Computed values

Task: estimate the r2SCAN molecular dynamics result for one impact of a neutral 25 eV F atom on clean monoclinic HfO2(-111) surface (incident along the normal, aimed at a point 0.1 Å from the highest Hf atom, on a line that passes 1.69 Å from O at the top and 0.10 Å from Hf 0.9 Å below the top, slab at 0 K) (remark: the pseudopotentials make the closest collision's repulsion too high; the total energy wasn't well conserved; one trajectory, not a mean).
Answer: peak recoil kinetic energy of any single O atom in the slab 0.91 eV and peak recoil kinetic energy of any single Hf atom in the slab 8.09 eV